At the rev-vdW-DF2 level, the reaction N2H4* → 2 NH2* on Ru(10-15) precovered with 1.2 dmbd per nm² (1.69 nm² cell, dmbd: 2,3-dimethylbutadiene) (remark: this method missed its lab check on clean surfaces' barriers; the clean surface's cell may differ in width) shows an ETS(covered) − ETS(clean), both relative to the gas phase of 0.31 eV.

At the RPBE//rev-vdW-DF2 level, the reaction CH3CH2OH* → CH3CHOH* + H* on Ir(111) precovered with 3.1 acac per nm² (1.61 nm² cell, acac: acetylacetonate) (remark: the layer has a lower arrangement that the search missed; the search may have missed a lower arrangement of the layer; the clean surface's cell may differ in width) shows an ETS(covered) − ETS(clean), both relative to the gas phase of 1.45 eV.

According to optB88-vdW//rev-vdW-DF2, Mo(N(CH₃)₂)4* → Mo(CH₃NCH₂)(N(CH₃)₂)3* + H* on Zn-precovered Mo(110) (14.3 Zn/nm²) (1.75 nm² cell) (remark: the same calculation in rev-vdW-DF2 missed its lab check on clean surfaces' barriers; the barrier may be too high, as the path starts above the reactants' lowest state; it binds differently on the clean surface) has an ETS(covered) − ETS(clean), both relative to the gas phase of 3.84 eV.

At the rev-vdW-DF2 level, Ni(PF₃)₄* → Ni(PF₃)₃* + PF₃* over NiSi(111) terminated by Ni and Si, H precoverage 2.6 nm⁻² (1.54 nm² cell) (remark: this method missed its lab check on clean surfaces' barriers; the clean surface was searched harder than the layer) shows an ETS(covered) − ETS(clean), both relative to the gas phase of 0.30 eV.

According to RPBE//rev-vdW-DF2, the reaction Rh(MeCp)(chd)* → Rh(cyclo[C(CH2)CHCHCHCH])(chd)* + H* on Rh(211) precovered with 7.9 O per nm² (1.78 nm² cell, chd: 1,3-cyclohexadiene) (remark: the layer rearranges into a higher form than its reference, and a lower one may exist; it binds differently on the clean surface) has an ETS(covered) − ETS(clean), both relative to the gas phase of 2.21 eV.